First-principles data

zinc-blende AlAs [F4̄3m], W in an interstitial position (Wᵢ) / r2SCAN (remark: the spin is unsure; a lower state may be missing) / on-site magnetic moment of W in the +1 charge state, integrated over the PAW sphere 0.68 μ_B
the third transition state in the aqueous cleavage of the Si-N bond of SiF-NH at a corner of the cage Si4(NH)6, whose other corners bear H (a cluster model of silicon nitride) by OH⁻, 3 further explicit waters, etchant at 1 mol/L, associative path; at this point: Si-N breaks / B3LYP-D4/C-PCM / Si–N distance to the leaving group 2.396 Å / magnitude of the imaginary frequency ν‡ 127 cm^-1